{"compound": "CuSbS₃", "space_group": "R3̄", "system": "temperature: 300", "method": "Boltzmann equation in the hybrid HSE06+D3", "HSE06-BTE ⟨κ_l⟩ at 300 K [W/(m K)]": 11.06, "lowest directional lattice thermal conductivity at 300 K from the Boltzmann transport equation with HSE06 [W/(m K)]": 2.40, "κ_L anisotropy (max/min) at 300 K from the HSE06 phonon BTE": 6.41, "average phonon linewidth-to-frequency ratio at 300 K from the Boltzmann transport equation with HSE06 [%]": 1.61, "coherence fraction κ_C/κ_L at 300 K (HSE06, BTE) [%]": 1.12}
{"compound": "Ba₅In₄Te₄S₇", "space_group": "Imm2", "system": "temperature: 300", "method": "Boltzmann equation in the hybrid HSE06", "HSE06-BTE ⟨κ_l⟩ at 300 K [W/(m K)]": 1.09, "lowest directional lattice thermal conductivity at 300 K from the Boltzmann transport equation with HSE06 [W/(m K)]": 0.59, "κ_L anisotropy (max/min) at 300 K from the HSE06 phonon BTE": 3.20, "average phonon linewidth-to-frequency ratio at 300 K from the Boltzmann transport equation with HSE06 [%]": 2.66, "coherence fraction κ_C/κ_L at 300 K (HSE06, BTE) [%]": 11.51}
{"compound": "Sr₃Ge₂O₇", "space_group": "I4/mmm", "system": "temperature: 300", "method": "Boltzmann equation in the hybrid HSE06", "HSE06-BTE ⟨κ_l⟩ at 300 K [W/(m K)]": 7.38, "lowest directional lattice thermal conductivity at 300 K from the Boltzmann transport equation with HSE06 [W/(m K)]": 4.80, "κ_L anisotropy (max/min) at 300 K from the HSE06 phonon BTE": 1.81, "average phonon linewidth-to-frequency ratio at 300 K from the Boltzmann transport equation with HSE06 [%]": 2.50, "coherence fraction κ_C/κ_L at 300 K (HSE06, BTE) [%]": 7.00}
{"compound": "CaLaMgTaO₆", "space_group": "Pc", "system": "temperature: 300", "method": "Boltzmann equation in the hybrid HSE06", "HSE06-BTE ⟨κ_l⟩ at 300 K [W/(m K)]": 3.21, "HSE06 lattice thermal conductivity along the least conductive direction at 300 K [W/(m K)]": 2.88, "κ_L anisotropy (max/min) at 300 K from the HSE06 phonon BTE": 1.22, "average phonon linewidth-to-frequency ratio at 300 K from the Boltzmann transport equation with HSE06 [%]": 2.80, "coherence fraction κ_C/κ_L at 300 K (HSE06, BTE) [%]": 15.00}
{"compound": "B1 SrO", "system": "temperature: 300", "method": "Boltzmann equation in the hybrid HSE06", "HSE06-BTE ⟨κ_l⟩ at 300 K [W/(m K)]": 11.65, "lowest directional lattice thermal conductivity at 300 K from the Boltzmann transport equation with HSE06 [W/(m K)]": 11.65, "κ_L anisotropy (max/min) at 300 K from the HSE06 phonon BTE": 1.00, "average phonon linewidth-to-frequency ratio at 300 K from the Boltzmann transport equation with HSE06 [%]": 2.99, "coherence fraction κ_C/κ_L at 300 K (HSE06, BTE) [%]": 1.00, "expt.": "thermal conductivity 0.12 W/(cm K) (rocksalt, 298 K)"}
{"compound": "CuZn2GaTe4", "space_group": "I-42m", "system": "temperature: 300", "method": "Boltzmann equation in the hybrid HSE06", "HSE06-BTE ⟨κ_l⟩ at 300 K [W/(m K)]": 10.62, "lowest directional lattice thermal conductivity at 300 K from the Boltzmann transport equation with HSE06 [W/(m K)]": 10.44, "κ_L anisotropy (max/min) at 300 K from the HSE06 phonon BTE": 1.05, "average phonon linewidth-to-frequency ratio at 300 K from the Boltzmann transport equation with HSE06 [%]": 1.10, "coherence fraction κ_C/κ_L at 300 K (HSE06, BTE) [%]": 1.00}
{"compound": "AgCuIn₂Te₂Se₂", "space_group": "C2", "system": "temperature: 300", "method": "Boltzmann equation in the hybrid HSE06", "HSE06-BTE ⟨κ_l⟩ at 300 K [W/(m K)]": 2.48, "lowest directional lattice thermal conductivity at 300 K from the Boltzmann transport equation with HSE06 [W/(m K)]": 2.36, "κ_L anisotropy (max/min) at 300 K from the HSE06 phonon BTE": 1.16, "average phonon linewidth-to-frequency ratio at 300 K from the Boltzmann transport equation with HSE06 [%]": 4.31, "coherence fraction κ_C/κ_L at 300 K (HSE06, BTE) [%]": 3.79}
{"compound": "zircon ScVO₄", "system": "temperature: 300", "method": "Boltzmann equation in the hybrid HSE06", "HSE06-BTE ⟨κ_l⟩ at 300 K [W/(m K)]": 3.49, "lowest directional lattice thermal conductivity at 300 K from the Boltzmann transport equation with HSE06 [W/(m K)]": 3.30, "κ_L anisotropy (max/min) at 300 K from the HSE06 phonon BTE": 1.09, "average phonon linewidth-to-frequency ratio at 300 K from the Boltzmann transport equation with HSE06 [%]": 4.53, "coherence fraction κ_C/κ_L at 300 K (HSE06, BTE) [%]": 22.12}
{"compound": "CaSc₂Te₄", "space_group": "P2/m", "system": "temperature: 300", "method": "Boltzmann equation in the hybrid HSE06", "HSE06-BTE ⟨κ_l⟩ at 300 K [W/(m K)]": 3.70, "lowest directional lattice thermal conductivity at 300 K from the Boltzmann transport equation with HSE06 [W/(m K)]": 2.09, "κ_L anisotropy (max/min) at 300 K from the HSE06 phonon BTE": 2.30, "average phonon linewidth-to-frequency ratio at 300 K from the Boltzmann transport equation with HSE06 [%]": 1.92, "coherence fraction κ_C/κ_L at 300 K (HSE06, BTE) [%]": 3.48}
{"compound": "CuBe2GaSe4", "space_group": "I-4", "system": "temperature: 300", "method": "Boltzmann equation in the hybrid HSE06", "HSE06-BTE ⟨κ_l⟩ at 300 K [W/(m K)]": 14.36, "lowest directional lattice thermal conductivity at 300 K from the Boltzmann transport equation with HSE06 [W/(m K)]": 14.33, "κ_L anisotropy (max/min) at 300 K from the HSE06 phonon BTE": 1.00, "HSE06 average phonon linewidth-to-frequency ratio at 300 K [%]": 0.8, "coherence fraction κ_C/κ_L at 300 K (HSE06, BTE) [%]": 0.59}
{"compound": "MgSnN₂", "space_group": "Pna2₁", "system": "temperature: 300, grain: 1", "method": "Boltzmann equation in the hybrid HSE06", "HSE06-BTE ⟨κ_l⟩ at 300 K [W/(m K)]": 46.67, "lowest directional lattice thermal conductivity at 300 K from the Boltzmann transport equation with HSE06 [W/(m K)]": 44.82, "κ_L anisotropy (max/min) at 300 K from the HSE06 phonon BTE": 1.09, "average phonon linewidth-to-frequency ratio at 300 K from the Boltzmann transport equation with HSE06 [%]": 0.36, "coherence fraction κ_C/κ_L at 300 K (HSE06, BTE) [%]": 0.20, "average lattice thermal conductivity at 300 K for a grain size of 1 nm (BTE, HSE06) [W/(m K)]": 0.859}
{"compound": "AgAl5S8", "space_group": "F-43m", "system": "temperature: 300", "method": "Boltzmann equation in the hybrid HSE06", "HSE06-BTE ⟨κ_l⟩ at 300 K [W/(m K)]": 3.23, "lowest directional lattice thermal conductivity at 300 K from the Boltzmann transport equation with HSE06 [W/(m K)]": 3.23, "κ_L anisotropy (max/min) at 300 K from the HSE06 phonon BTE": 1.00, "average phonon linewidth-to-frequency ratio at 300 K from the Boltzmann transport equation with HSE06 [%]": 2.22}
{"compound": "CaCdZn₂Se₄", "space_group": "I4̄2m", "system": "temperature: 300", "method": "Boltzmann equation in the hybrid HSE06", "HSE06-BTE ⟨κ_l⟩ at 300 K [W/(m K)]": 3.55, "lowest directional lattice thermal conductivity at 300 K from the Boltzmann transport equation with HSE06 [W/(m K)]": 3.04, "κ_L anisotropy (max/min) at 300 K from the HSE06 phonon BTE": 1.25, "average phonon linewidth-to-frequency ratio at 300 K from the Boltzmann transport equation with HSE06 [%]": 1.56, "coherence fraction κ_C/κ_L at 300 K (HSE06, BTE) [%]": 3.65}
{"compound": "Hg2CdSe3", "space_group": "Cc", "system": "temperature: 300", "method": "Boltzmann equation in the hybrid HSE06", "HSE06-BTE ⟨κ_l⟩ at 300 K [W/(m K)]": 0.85, "lowest directional lattice thermal conductivity at 300 K from the Boltzmann transport equation with HSE06 [W/(m K)]": 0.79, "κ_L anisotropy (max/min) at 300 K from the HSE06 phonon BTE": 1.15, "average phonon linewidth-to-frequency ratio at 300 K from the Boltzmann transport equation with HSE06 [%]": 4.50}
{"compound": "Sc₄C₃", "space_group": "I4̄3d", "system": "temperature: 300", "method": "Boltzmann equation in the hybrid HSE06", "HSE06-BTE ⟨κ_l⟩ at 300 K [W/(m K)]": 11.76, "lowest directional lattice thermal conductivity at 300 K from the Boltzmann transport equation with HSE06 [W/(m K)]": 11.76, "κ_L anisotropy (max/min) at 300 K from the HSE06 phonon BTE": 1.00, "average phonon linewidth-to-frequency ratio at 300 K from the Boltzmann transport equation with HSE06 [%]": 0.97}
{"compound": "baddeleyite-type NbON", "space_group": "P21/c", "system": "temperature: 300", "method": "Boltzmann equation in the hybrid HSE06", "HSE06-BTE ⟨κ_l⟩ at 300 K [W/(m K)]": 20.57, "lowest directional lattice thermal conductivity at 300 K from the Boltzmann transport equation with HSE06 [W/(m K)]": 19.75, "κ_L anisotropy (max/min) at 300 K from the HSE06 phonon BTE": 1.07, "average phonon linewidth-to-frequency ratio at 300 K from the Boltzmann transport equation with HSE06 [%]": 0.99, "coherence fraction κ_C/κ_L at 300 K (HSE06, BTE) [%]": 1.85}
{"compound": "YVO4", "space_group": "I41/amd", "system": "temperature: 300", "method": "Boltzmann equation in the hybrid HSE06", "HSE06-BTE ⟨κ_l⟩ at 300 K [W/(m K)]": 8.93, "lowest directional lattice thermal conductivity at 300 K from the Boltzmann transport equation with HSE06 [W/(m K)]": 7.70, "κ_L anisotropy (max/min) at 300 K from the HSE06 phonon BTE": 1.48, "average phonon linewidth-to-frequency ratio at 300 K from the Boltzmann transport equation with HSE06 [%]": 1.87, "coherence fraction κ_C/κ_L at 300 K (HSE06, BTE) [%]": 5.45, "expt.": "thermal conductivity 9.5 W/(m K) (single crystal, along c, undoped, approximate literature average)"}
{"compound": "Ba₂ZnSb₂", "space_group": "Ibam", "system": "temperature: 300", "method": "Boltzmann equation in the hybrid HSE06", "HSE06-BTE ⟨κ_l⟩ at 300 K [W/(m K)]": 1.34, "lowest directional lattice thermal conductivity at 300 K from the Boltzmann transport equation with HSE06 [W/(m K)]": 1.12, "κ_L anisotropy (max/min) at 300 K from the HSE06 phonon BTE": 1.38, "average phonon linewidth-to-frequency ratio at 300 K from the Boltzmann transport equation with HSE06 [%]": 1.99, "coherence fraction κ_C/κ_L at 300 K (HSE06, BTE) [%]": 7.40}
{"compound": "HgBeTe₂", "space_group": "I4̄2d", "system": "temperature: 300", "method": "Boltzmann equation in the hybrid HSE06", "HSE06-BTE ⟨κ_l⟩ at 300 K [W/(m K)]": 2.31, "lowest directional lattice thermal conductivity at 300 K from the Boltzmann transport equation with HSE06 [W/(m K)]": 2.17, "κ_L anisotropy (max/min) at 300 K from the HSE06 phonon BTE": 1.10, "average phonon linewidth-to-frequency ratio at 300 K from the Boltzmann transport equation with HSE06 [%]": 1.87}
{"compound": "LiHgVO₄", "space_group": "Cmcm", "system": "temperature: 300, grain: 50", "method": "Boltzmann equation in the hybrid HSE06", "HSE06-BTE ⟨κ_l⟩ at 300 K [W/(m K)]": 2.35, "lowest directional lattice thermal conductivity at 300 K from the Boltzmann transport equation with HSE06 [W/(m K)]": 1.29, "κ_L anisotropy (max/min) at 300 K from the HSE06 phonon BTE": 2.29, "average phonon linewidth-to-frequency ratio at 300 K from the Boltzmann transport equation with HSE06 [%]": 6.10, "coherence fraction κ_C/κ_L at 300 K (HSE06, BTE) [%]": 11.36, "directionally averaged HSE06 κ_L at 300 K with 50 nm grains [W/(m K)]": 1.7}
{"compound": "Mg2CdZnSe4", "space_group": "I-42m", "system": "temperature: 300", "method": "Boltzmann equation in the hybrid HSE06", "HSE06-BTE ⟨κ_l⟩ at 300 K [W/(m K)]": 7.96, "lowest directional lattice thermal conductivity at 300 K from the Boltzmann transport equation with HSE06 [W/(m K)]": 6.82, "κ_L anisotropy (max/min) at 300 K from the HSE06 phonon BTE": 1.25, "average phonon linewidth-to-frequency ratio at 300 K from the Boltzmann transport equation with HSE06 [%]": 0.87, "coherence fraction κ_C/κ_L at 300 K (HSE06, BTE) [%]": 1.12}
{"compound": "Hg2ZnTe3", "space_group": "Imm2", "system": "temperature: 300", "method": "Boltzmann equation in the hybrid HSE06", "HSE06-BTE ⟨κ_l⟩ at 300 K [W/(m K)]": 1.41, "lowest directional lattice thermal conductivity at 300 K from the Boltzmann transport equation with HSE06 [W/(m K)]": 1.33, "κ_L anisotropy (max/min) at 300 K from the HSE06 phonon BTE": 1.16, "average phonon linewidth-to-frequency ratio at 300 K from the Boltzmann transport equation with HSE06 [%]": 4.74, "coherence fraction κ_C/κ_L at 300 K (HSE06, BTE) [%]": 4.74}
{"compound": "Ba₄PdO₆", "space_group": "R3̄c", "system": "temperature: 300", "method": "Boltzmann equation in the hybrid HSE06", "HSE06-BTE ⟨κ_l⟩ at 300 K [W/(m K)]": 2.68, "lowest directional lattice thermal conductivity at 300 K from the Boltzmann transport equation with HSE06 [W/(m K)]": 2.48, "κ_L anisotropy (max/min) at 300 K from the HSE06 phonon BTE": 1.24, "average phonon linewidth-to-frequency ratio at 300 K from the Boltzmann transport equation with HSE06 [%]": 2.41, "coherence fraction κ_C/κ_L at 300 K (HSE06, BTE) [%]": 12.42}
{"compound": "Ni₃SeO₆", "space_group": "R3", "system": "temperature: 300, grain: 20", "method": "Boltzmann equation in the hybrid HSE06", "remark": "without scattering by spins", "HSE06-BTE ⟨κ_l⟩ at 300 K [W/(m K)]": 12.25, "lowest directional lattice thermal conductivity at 300 K from the Boltzmann transport equation with HSE06 [W/(m K)]": 11.90, "κ_L anisotropy (max/min) at 300 K from the HSE06 phonon BTE": 1.04, "directionally averaged HSE06 κ_L at 300 K with 20 nm grains [W/(m K)]": 4.06}
{"compound": "ZnGaAsS", "space_group": "R3m", "system": "temperature: 300", "method": "Boltzmann equation in the hybrid HSE06", "HSE06-BTE ⟨κ_l⟩ at 300 K [W/(m K)]": 19.55, "lowest directional lattice thermal conductivity at 300 K from the Boltzmann transport equation with HSE06 [W/(m K)]": 19.43, "κ_L anisotropy (max/min) at 300 K from the HSE06 phonon BTE": 1.01, "average phonon linewidth-to-frequency ratio at 300 K from the Boltzmann transport equation with HSE06 [%]": 1.40, "coherence fraction κ_C/κ_L at 300 K (HSE06, BTE) [%]": 1.00}
{"compound": "ZnInAlS₄", "space_group": "I4̄", "system": "temperature: 300", "method": "Boltzmann equation in the hybrid HSE06", "HSE06-BTE ⟨κ_l⟩ at 300 K [W/(m K)]": 10.95, "lowest directional lattice thermal conductivity at 300 K from the Boltzmann transport equation with HSE06 [W/(m K)]": 10.42, "κ_L anisotropy (max/min) at 300 K from the HSE06 phonon BTE": 1.15, "average phonon linewidth-to-frequency ratio at 300 K from the Boltzmann transport equation with HSE06 [%]": 1.30, "coherence fraction κ_C/κ_L at 300 K (HSE06, BTE) [%]": 1.00}
{"compound": "BaSrO₂", "space_group": "R3̄m", "system": "temperature: 300", "method": "Boltzmann equation in the hybrid HSE06", "HSE06-BTE ⟨κ_l⟩ at 300 K [W/(m K)]": 3.64, "lowest directional lattice thermal conductivity at 300 K from the Boltzmann transport equation with HSE06 [W/(m K)]": 3.60, "κ_L anisotropy (max/min) at 300 K from the HSE06 phonon BTE": 1.02, "average phonon linewidth-to-frequency ratio at 300 K from the Boltzmann transport equation with HSE06 [%]": 5.15, "coherence fraction κ_C/κ_L at 300 K (HSE06, BTE) [%]": 6.64}
{"compound": "double perovskite Sr₂CuTeO₆", "system": "temperature: 300", "method": "Boltzmann equation in the hybrid HSE06", "remark": "without scattering by spins", "HSE06-BTE ⟨κ_l⟩ at 300 K [W/(m K)]": 2.08, "lowest directional lattice thermal conductivity at 300 K from the Boltzmann transport equation with HSE06 [W/(m K)]": 1.76, "κ_L anisotropy (max/min) at 300 K from the HSE06 phonon BTE": 1.28}
{"compound": "MoTeS", "space_group": "P3̄m1", "system": "temperature: 300", "method": "Boltzmann equation in the hybrid HSE06+D3", "remark": "relaxed again to a volume 10% smaller than its try's", "HSE06-BTE ⟨κ_l⟩ at 300 K [W/(m K)]": 32.63, "lowest directional lattice thermal conductivity at 300 K from the Boltzmann transport equation with HSE06 [W/(m K)]": 3.77, "κ_L anisotropy (max/min) at 300 K from the HSE06 phonon BTE": 12.47, "average phonon linewidth-to-frequency ratio at 300 K from the Boltzmann transport equation with HSE06 [%]": 0.20, "coherence fraction κ_C/κ_L at 300 K (HSE06, BTE) [%]": 0.00}
{"compound": "YTeBr", "space_group": "Pmmn", "system": "temperature: 300", "method": "Boltzmann equation in the hybrid HSE06+D3", "HSE06-BTE ⟨κ_l⟩ at 300 K [W/(m K)]": 4.03, "lowest directional lattice thermal conductivity at 300 K from the Boltzmann transport equation with HSE06 [W/(m K)]": 1.15, "κ_L anisotropy (max/min) at 300 K from the HSE06 phonon BTE": 4.90, "average phonon linewidth-to-frequency ratio at 300 K from the Boltzmann transport equation with HSE06 [%]": 1.80, "coherence fraction κ_C/κ_L at 300 K (HSE06, BTE) [%]": 2.00}
{"compound": "HfTiO₄", "space_group": "P2₁2₁2", "system": "temperature: 300", "method": "Boltzmann equation in the hybrid HSE06", "HSE06-BTE ⟨κ_l⟩ at 300 K [W/(m K)]": 4.33, "lowest directional lattice thermal conductivity at 300 K from the Boltzmann transport equation with HSE06 [W/(m K)]": 2.95, "κ_L anisotropy (max/min) at 300 K from the HSE06 phonon BTE": 1.88, "average phonon linewidth-to-frequency ratio at 300 K from the Boltzmann transport equation with HSE06 [%]": 3.90, "coherence fraction κ_C/κ_L at 300 K (HSE06, BTE) [%]": 14.00}
{"compound": "CuAl₃P₂Se₂", "space_group": "P4̄m2", "system": "temperature: 300, grain: 1", "method": "Boltzmann equation in the hybrid HSE06", "HSE06-BTE ⟨κ_l⟩ at 300 K [W/(m K)]": 8.58, "lowest directional lattice thermal conductivity at 300 K from the Boltzmann transport equation with HSE06 [W/(m K)]": 4.27, "κ_L anisotropy (max/min) at 300 K from the HSE06 phonon BTE": 2.51, "average phonon linewidth-to-frequency ratio at 300 K from the Boltzmann transport equation with HSE06 [%]": 1.11, "coherence fraction κ_C/κ_L at 300 K (HSE06, BTE) [%]": 1.19, "average lattice thermal conductivity at 300 K for a grain size of 1 nm (BTE, HSE06) [W/(m K)]": 0.682}